First-principles data

Formula; Symmetry; System; Theory; Remark; Result
L12 Pd3Ti; Pm-3m; -; AM05; -; mean Fermi velocity ⟨v_F⟩ 2.040 10⁵ m/s
Mg-Cd compound MgCd; P4/mmm; fixed PdCd cell; TM; doubtful; mean Fermi velocity ⟨v_F⟩ 11.95 10⁵ m/s
Cd-Nb-Ni compound CdNbNi2; P4/mmm; fixed CdNbPt2 cell; BEEF-vdW; doubtful; mean Fermi velocity ⟨v_F⟩ 3.403 10⁵ m/s
Au2SbTe; P-6m2; -; GGA-PBEsol; doubtful; mean Fermi velocity ⟨v_F⟩ 9.342 10⁵ m/s
Ca-Ag-In compound Ca2AgIn; P4/mmm; -; rev-vdW-DF2; doubtful; mean Fermi velocity ⟨v_F⟩ 4.885 10⁵ m/s
4H-Au; P6_3/mmc; initial structure: P63/mmc; AM05; doubtful; "mean Fermi velocity ⟨v_F⟩ 13.07 10⁵ m/s; energy relative to fcc 1.25 meV/atom"
Y-In-Ga compound Y2InGa; Amm2; -; GGA-PBEsol; doubtful; mean Fermi velocity ⟨v_F⟩ 2.920 10⁵ m/s
omega-phase Ti; -; +2.4% strain applied along the [1-100] axis; AM05; -; mean Fermi velocity ⟨v_F⟩ 2.041 10⁵ m/s